compound  theory  result
P63mc BeO(10-10) on C2/c ZnSiO3(100)  r2SCAN+rVV10  shortest nearest-neighbour distance across the interface 1.65 angstrom
SrZn2As2(10-11) grown on AlAs(110)  r2SCAN+rVV10 with HSE06 band edges  VBO (SrZn2As2 relative to AlAs) 0.858 eV; CBO (SrZn2As2 relative to AlAs) -0.0341 eV